Task: estimate the r²SCAN with HSE06 band edges result for Ru on AlGaSb2(001) (remark: this method failed a lab check: a barrier's change between two contacts on one III–V crystal; this method failed a lab check: a barrier's change between two nitrides or other such compounds on Si or Ge).
Answer: electron Schottky barrier 0.61 eV and hole Schottky barrier 0.24 eV

Q: What does r²SCAN+rVV10 give for Pnma Ir2Si(100) on P-4m2 AlInP2(100) [zincblende (110)] (remark: this method failed a lab check: work of separation)?
A: The work of separation W_sep is 3.28 J/m².

Q: What does r²SCAN+rVV10 give for Fm-3m GeTe(100) covered by P-6m2 TaN(10-10)?
A: The shortest nearest-neighbour distance across the interface is 2.08 Å and the interface dipole (ID) is 0.73 eV.

Q: What does r²SCAN+rVV10 give for P-3m1 PtTe2(0001) on Fm-3m CdO(100)?
A: The shortest nearest-neighbour distance across the interface is 3.02 Å and the interface dipole (ID) is -0.15 eV.

Task: estimate the r²SCAN+rVV10 with HSE06 band edges result for PtSeTe on SnS2 (remark: unreliable, as it has next to no gap; this method failed a lab check: barrier for holes).
Answer: valence band step from PtSeTe to SnS₂ -2.275 eV

Task: estimate the r²SCAN+rVV10 with HSE06 band edges result for Pa-3 SrN2O6(100) on Fm-3m SrTe(100).
Answer: valence band step from SrTe to SrN₂O₆ -5.00 eV and conduction band step from SrTe to SrN₂O₆ -1.42 eV

Task: estimate the r²SCAN with HSE06 band edges result for an YGa₆/AlGaAs₂(001) Schottky junction (remark: this method failed its lab check).
Answer: electron Schottky barrier 0.57 eV and hole Schottky barrier 1.17 eV

Task: estimate the r²SCAN+rVV10 with HSE06 band edges result for I4/mmm CaO₂(001) on a P4/nmm WO₃(001) substrate.
Answer: valence band step from WO₃ to CaO₂ 0.86 eV and conduction band step from WO₃ to CaO₂ 4.30 eV

Q: What does r²SCAN give for a Mo/CdZnTe₂(001) Schottky junction?
A: The interfacial energy is 1.34 J/m².

Q: What does r²SCAN give for a SiGe₃ channel with an amorphous Ga₀.₆Hf₀.₄O₁.₀₃N₀.₄₄ dielectric (remark: a learned potential made the glass; this method failed its lab check)?
A: The insulator mass density ρ is 7.105 g/cm3 and the electronic dielectric constant of the gate insulator is 4.468.

Task: estimate the r²SCAN+rVV10 result for the Y(0001)–Li₃PO₄(010) interface (remark: this method failed its lab check).
Answer: work of separation W_sep 0.78 J/m², work of adhesion (limited to the metal's work of cohesion) 0.78 J/m² and equilibrium contact angle 111 degrees

Q: What does r²SCAN+rVV10 give for Ia-3 Lu₂O₃(110) covered by Fm-3m Ca(111)?
A: The shortest nearest-neighbour distance across the interface is 2.19 Å and the interface dipole (ID) is 1.82 eV.

Q: What does r²SCAN+rVV10 give for P6₃/mmc InSe(0001) covered by Fm-3m Au(111)?
A: The shortest nearest-neighbour distance across the interface is 2.73 Å and the interface dipole (ID) is 0.69 eV.

Task: estimate the r²SCAN+rVV10 with HSE06 band edges result for Ga(010) on HfO2(110) (polar orthorhombic hafnia structure).
Answer: electron Schottky barrier 2.21 eV

Q: What does r²SCAN+rVV10 with HSE06 band edges give for P-4m2 InGaSb₂(100) [zincblende (110)] with a Fm-3m Ni(111) overlayer (remark: this method failed a lab check: a barrier's change between two metals on one substrate)?
A: The electron Schottky barrier is -0.10 eV and the hole Schottky barrier is 0.21 eV.

Task: estimate the r²SCAN+rVV10 result for P-3m1 La₂O₂Se(0001) covered by R-3m Bi₂Se₃(0001).
Answer: work of separation W_sep 0.41 J/m², shortest nearest-neighbour distance across the interface 3.38 Å and interface dipole (ID) 0.19 eV

Q: What does r²SCAN+rVV10 give for Pmn2₁ AgCu₂PS₄(110) covered by Fm-3m TaC(100) (remark: this method failed a lab check: work of separation)?
A: The work of separation W_sep is 0.65 J/m².

Task: estimate the r²SCAN result for a Cu/SiGe(110) Schottky junction.
Answer: interfacial energy 0.90 J/m²

Q: What does r²SCAN+rVV10 with HSE06 band edges give for P-4m2 Ga₂AsP(001) [zincblende (100)] on an I4₁/amd In₂S₃(001) substrate?
A: The valence band step from In₂S₃ to Ga₂AsP is 0.73 eV and the conduction band step from In₂S₃ to Ga₂AsP is 0.55 eV.

Q: What does r²SCAN+rVV10 give for Pm-3m MgPd(110) on Pnma NiGe(101)?
A: The work of separation W_sep is 2.39 J/m², the shortest nearest-neighbour distance across the interface is 2.44 Å and the contact potential across the interface is -0.76 eV.

Task: estimate the r²SCAN+rVV10 with HSE06 band edges result for C2/c Nb₂O₅(100) on a P-3m1 SrMg₂Sb₂(0001) substrate.
Answer: valence band step from SrMg₂Sb₂ to Nb₂O₅ -4.00 eV and conduction band step from SrMg₂Sb₂ to Nb₂O₅ -1.19 eV

Q: What does r²SCAN with HSE06 band edges give for a LaRu₂/AlGaAs₂(001) Schottky junction (remark: this method failed its lab check)?
A: The electron Schottky barrier is 0.51 eV and the hole Schottky barrier is 1.23 eV.

Q: What does r²SCAN give for NiSi(100) film on Si(111) substrate, W on the Ni site at the interface (1.3×10¹⁴ per cm²) (remark: the contact is strongly strained; an idealized interface; this method failed its lab check)?
A: The ΔE (main interface site → interstitial site in Si interior) is 3.22 eV, the total energy with the impurity replacing Ni in the first atomic layer of NiSi minus that with it at the main interface site is 0.54 eV, the energy on the Ni site in the fourth atomic layer of NiSi relative to the main interface site is 0.00 eV and the energy for Ni-site substitution in the NiSi interior with respect to the main interfacial site is 0.72 eV.

Task: estimate the r²SCAN+rVV10 result for I-42d AgInS₂(101) covered by Fm-3m TiC(100) (remark: this method failed a lab check: work of separation).
Answer: work of separation W_sep 0.90 J/m²